With a collision-limit estimate on ωB97M(2)//PBE0-D3(BJ), we obtain for the gas-phase reaction Nb(NtBu)(OtBu)3 → Nb(NtBu)(OtBu)2 + OtBu (remark: not checked against measurements) a log10(k∞,max/s⁻¹) at 200 °C of -29.3, a log10(k∞,max/s⁻¹) at 300 °C of -20.4 and a log10(k∞,max/s⁻¹) at 400 °C of -14.1.
Calculations on the gas-phase reaction Ru(CO)3(tBu-dad) → Ru(CO)3 + tBu-dad (tBu-dad: 1,4-di-tert-butyl-1,4-diazabutadiene) with a collision-limit estimate on ωB97M(2)//PBE0-D3(BJ) (remark: not checked against measurements) yield a log10(k∞,max/s⁻¹) at 200 °C of -9.9, a log10(k∞,max/s⁻¹) at 300 °C of -4.4 and a log10(k∞,max/s⁻¹) at 400 °C of -0.7.
With a collision-limit estimate on ωB97M(2)//PBE0-D3(BJ), we obtain for the gas-phase reaction BMe2(nPr) → BMe2 + nPr (remark: not checked against measurements) a log10(k∞,max/s⁻¹) at 200 °C of -27.0, a log10(k∞,max/s⁻¹) at 300 °C of -18.8 and a log10(k∞,max/s⁻¹) at 400 °C of -13.0.
Calculations on the gas-phase reaction BaI2 → BaI + I with a collision-limit estimate on CCSD(T)//PBE0-D3(BJ) (remark: not checked against measurements) yield a log10(k∞,max/s⁻¹) at 200 °C of -23.8, a log10(k∞,max/s⁻¹) at 300 °C of -16.9 and a log10(k∞,max/s⁻¹) at 400 °C of -12.1.
With a collision-limit estimate on ωB97M-V//PBE0-D3(BJ), we obtain for the gas-phase reaction Ru(CO)4(N2) → Ru(CO)3(N2) + CO (remark: not checked against measurements) a log10(k∞,max/s⁻¹) at 200 °C of 6.5, a log10(k∞,max/s⁻¹) at 300 °C of 8.5 and a log10(k∞,max/s⁻¹) at 400 °C of 10.0.
Calculations on the gas-phase reaction MoBr5 → MoBr4 + Br with a collision-limit estimate on r2SCAN-D4//PBE0-D3(BJ) (remark: not checked against measurements) yield a log10(k∞,max/s⁻¹) at 200 °C of 0.7, a log10(k∞,max/s⁻¹) at 300 °C of 3.3 and a log10(k∞,max/s⁻¹) at 400 °C of 5.1.
With a collision-limit estimate on ωB97M(2)//PBE0-D3(BJ), we obtain for the gas-phase reaction BCl3(NH2Me) → BCl3 + MeNH2 (remark: not checked against measurements) a log10(k∞,max/s⁻¹) at 200 °C of 4.3, a log10(k∞,max/s⁻¹) at 300 °C of 6.7 and a log10(k∞,max/s⁻¹) at 400 °C of 8.4.
Calculations on the gas-phase reaction HfCl3(NMe2) → HfCl3 + NMe2 with a collision-limit estimate on PBE0-D3(BJ) (remark: not checked against measurements) yield a log10(k∞,max/s⁻¹) at 200 °C of -23.9, a log10(k∞,max/s⁻¹) at 300 °C of -16.4 and a log10(k∞,max/s⁻¹) at 400 °C of -11.2.
With a collision-limit estimate on ωB97M-V//PBE0-D3(BJ), we obtain for the gas-phase reaction [LiI]2 → 2 LiI (remark: not checked against measurements) a log10(k∞,max/s⁻¹) at 200 °C of -4.1, a log10(k∞,max/s⁻¹) at 300 °C of -0.6 and a log10(k∞,max/s⁻¹) at 400 °C of 1.9.
Calculations on the gas-phase reaction IrH(PF3)4 → IrH(PF3)3 + PF3 with a collision-limit estimate on ωB97M(2)//PBE0-D3(BJ) (remark: not checked against measurements) yield a log10(k∞,max/s⁻¹) at 200 °C of 1.1, a log10(k∞,max/s⁻¹) at 300 °C of 4.5 and a log10(k∞,max/s⁻¹) at 400 °C of 6.9.
With a collision-limit estimate on r2SCAN-D4//PBE0-D3(BJ), we obtain for the gas-phase reaction SiH3(NsBu2) → SiH2(NsBu2) + H (remark: not checked against measurements) a log10(k∞,max/s⁻¹) at 200 °C of -22.0, a log10(k∞,max/s⁻¹) at 300 °C of -15.2 and a log10(k∞,max/s⁻¹) at 400 °C of -10.5.
With a collision-limit estimate on ωB97M(2)//PBE0-D3(BJ), we obtain for the gas-phase reaction [Li(OH)]2 → 2 Li(OH) (remark: not checked against measurements) a log10(k∞,max/s⁻¹) at 200 °C of -11.0, a log10(k∞,max/s⁻¹) at 300 °C of -6.1 and a log10(k∞,max/s⁻¹) at 400 °C of -2.7.
Calculations on the gas-phase reaction TiF(NMe2)3 → TiF(NMe2)2 + NMe2 with a collision-limit estimate on PBE0-D3(BJ) (remark: not checked against measurements) yield a log10(k∞,max/s⁻¹) at 200 °C of -13.9, a log10(k∞,max/s⁻¹) at 300 °C of -7.9 and a log10(k∞,max/s⁻¹) at 400 °C of -3.7.
With a collision-limit estimate on r2SCAN-D4//PBE0-D3(BJ), we obtain for the gas-phase reaction GaMe2(NH2) → GaMe(NH2) + Me (remark: not checked against measurements) a log10(k∞,max/s⁻¹) at 200 °C of -14.3, a log10(k∞,max/s⁻¹) at 300 °C of -8.6 and a log10(k∞,max/s⁻¹) at 400 °C of -4.6.
Calculations on the gas-phase reaction Co(tfac)2 → Co(tfac) + tfac (tfac: trifluoroacetylacetonato) with a collision-limit estimate on ωB97M(2)//PBE0-D3(BJ) (remark: not checked against measurements) yield a log10(k∞,max/s⁻¹) at 200 °C of -26.6, a log10(k∞,max/s⁻¹) at 300 °C of -18.3 and a log10(k∞,max/s⁻¹) at 400 °C of -12.5.
With a collision-limit estimate on r2SCAN-D4//PBE0-D3(BJ), we obtain for the gas-phase reaction BH2(SiH3) → BH2 + SiH3 (remark: not checked against measurements) a log10(k∞,max/s⁻¹) at 200 °C of -19.6, a log10(k∞,max/s⁻¹) at 300 °C of -13.1 and a log10(k∞,max/s⁻¹) at 400 °C of -8.6.
Calculations on the gas-phase reaction SbMe2Et → SbMe2 + Et with a collision-limit estimate on ωB97M-V//PBE0-D3(BJ) (remark: not checked against measurements) yield a log10(k∞,max/s⁻¹) at 200 °C of -6.3, a log10(k∞,max/s⁻¹) at 300 °C of -1.9 and a log10(k∞,max/s⁻¹) at 400 °C of 1.3.
Calculations on the gas-phase reaction SnH3(nPr) → SnH3 + nPr with a collision-limit estimate on CCSD(T)//PBE0-D3(BJ) (remark: not checked against measurements) yield a log10(k∞,max/s⁻¹) at 200 °C of -11.5, a log10(k∞,max/s⁻¹) at 300 °C of -6.2 and a log10(k∞,max/s⁻¹) at 400 °C of -2.5.
Calculations on the gas-phase reaction TeH(SMe) → TeH + SMe with a collision-limit estimate on PBE0-D3(BJ) (remark: not checked against measurements; spin-orbit coupling is treated only roughly) yield a log10(k∞,max/s⁻¹) at 200 °C of -5.8, a log10(k∞,max/s⁻¹) at 300 °C of -1.9 and a log10(k∞,max/s⁻¹) at 400 °C of 0.8.
Calculations on the gas-phase reaction InMe(NH2)2 → In(NH2)2 + Me with a collision-limit estimate on CCSD(T)//PBE0-D3(BJ) (remark: not checked against measurements) yield a log10(k∞,max/s⁻¹) at 200 °C of -11.9, a log10(k∞,max/s⁻¹) at 300 °C of -6.7 and a log10(k∞,max/s⁻¹) at 400 °C of -3.1.
With a collision-limit estimate on ωB97M(2)//PBE0-D3(BJ), we obtain for the gas-phase reaction SMe → S + Me (remark: not checked against measurements) a log10(k∞,max/s⁻¹) at 200 °C of -17.5, a log10(k∞,max/s⁻¹) at 300 °C of -11.6 and a log10(k∞,max/s⁻¹) at 400 °C of -7.4.
With a collision-limit estimate on PBE0-D3(BJ), we obtain for the gas-phase reaction [Ge(NMe2)2]2 → 2 Ge(NMe2)2 (remark: not checked against measurements; at the collision or kT/h limit) a log10(k∞,max/s⁻¹) at 400 °C of 13.1.
Calculations on the gas-phase reaction Pb(OH)3 → Pb(OH)2 + OH with a collision-limit estimate on PBE0-D3(BJ) (remark: not checked against measurements) yield a log10(k∞,max/s⁻¹) at 200 °C of 6.2, a log10(k∞,max/s⁻¹) at 300 °C of 8.0 and a log10(k∞,max/s⁻¹) at 400 °C of 9.3.
Calculations on the gas-phase reaction IrCp(CO)(N2) → IrCp(CO) + N2 with a collision-limit estimate on CCSD(T)//PBE0-D3(BJ) (remark: not checked against measurements; a ground state's spin is unsure) yield a log10(k∞,max/s⁻¹) at 200 °C of 3.6, a log10(k∞,max/s⁻¹) at 300 °C of 6.1 and a log10(k∞,max/s⁻¹) at 400 °C of 7.8.
Calculations on the gas-phase reaction MnCp(C2Me2)(CO)2 → MnCp(C2Me2)(CO) + CO (C2Me2: 2-butyne) with a collision-limit estimate on CCSD(T)//PBE0-D3(BJ) (remark: not checked against measurements; a ground state's spin is unsure) yield a log10(k∞,max/s⁻¹) at 200 °C of 4.0, a log10(k∞,max/s⁻¹) at 300 °C of 6.7 and a log10(k∞,max/s⁻¹) at 400 °C of 8.5.
Calculations on the gas-phase reaction [ZnCl(OMe)]2 → 2 ZnCl(OMe) with a collision-limit estimate on ωB97M(2)//PBE0-D3(BJ) (remark: not checked against measurements) yield a log10(k∞,max/s⁻¹) at 200 °C of -2.6, a log10(k∞,max/s⁻¹) at 300 °C of 1.2 and a log10(k∞,max/s⁻¹) at 400 °C of 3.8.
With a collision-limit estimate on ωB97M-V//PBE0-D3(BJ), we obtain for the gas-phase reaction Mn(tfac)2 → Mn(tfac) + tfac (tfac: trifluoroacetylacetonato) (remark: not checked against measurements) a log10(k∞,max/s⁻¹) at 200 °C of -30.3, a log10(k∞,max/s⁻¹) at 300 °C of -21.4 and a log10(k∞,max/s⁻¹) at 400 °C of -15.2.
Calculations on the gas-phase reaction SnH2 → SnH + H with a collision-limit estimate on CCSD(T)//PBE0-D3(BJ) (remark: not checked against measurements; spin-orbit coupling is treated only roughly) yield a log10(k∞,max/s⁻¹) at 200 °C of -12.1, a log10(k∞,max/s⁻¹) at 300 °C of -7.3 and a log10(k∞,max/s⁻¹) at 400 °C of -3.8.
With a collision-limit estimate on PBE0-D3(BJ), we obtain for the gas-phase reaction Ti(SiMe3)4 → Ti(SiMe3)3 + SiMe3 (remark: not checked against measurements) a log10(k∞,max/s⁻¹) at 200 °C of -0.7, a log10(k∞,max/s⁻¹) at 300 °C of 3.0 and a log10(k∞,max/s⁻¹) at 400 °C of 5.5.
With a collision-limit estimate on ωB97M-V//PBE0-D3(BJ), we obtain for the gas-phase reaction GeF2(OH)2 → GeF(OH)2 + F (remark: not checked against measurements) a log10(k∞,max/s⁻¹) at 200 °C of -40.2, a log10(k∞,max/s⁻¹) at 300 °C of -30.2 and a log10(k∞,max/s⁻¹) at 400 °C of -23.1.
With a collision-limit estimate on r2SCAN-D4//PBE0-D3(BJ), we obtain for the gas-phase reaction TiCpF3 → TiCpF2 + F (remark: not checked against measurements) a log10(k∞,max/s⁻¹) at 200 °C of -41.5, a log10(k∞,max/s⁻¹) at 300 °C of -31.0 and a log10(k∞,max/s⁻¹) at 400 °C of -23.7.
Calculations on the gas-phase reaction [La(nPr)3]2 → 2 La(nPr)3 with a collision-limit estimate on ωB97M(2)//PBE0-D3(BJ) (remark: not checked against measurements) yield a log10(k∞,max/s⁻¹) at 200 °C of -2.3, a log10(k∞,max/s⁻¹) at 300 °C of 1.5 and a log10(k∞,max/s⁻¹) at 400 °C of 4.1.